Calculated properties

We ran DFT-r2SCAN on Mg2Pt3Al in Cmmm and found that its ΔE_f is -1.00 eV/atom. We ran DFT-HSE06 on monoclinic NaScP₂O₇ (sodium scandium diphosphate) in C2, #5 and found that its theoretical density is 3.090 g/cm³, its average nearest-neighbour interatomic distance is 1.641 Å, its lattice parameter a is 6.745 Å, its b is 8.538 Å, its lattice parameter c is 4.607 Å and its angle β between the conventional lattice vectors a and c is 101.6 deg. When tetragonal Ni₄Rh (110) in I4/m, #87 (7.9 Å film) is calculated with DFT-HSE06 (remark: doubtful), the work function φ is 4.19 eV. We ran DFT-PBEsol on a neutral Al vacancy (next to 2 As and 2 P) in GaAl3P2As2 in P-4m2 (32-atom cell, from the pure elements) and found that its ΔE_f is 4.29 eV.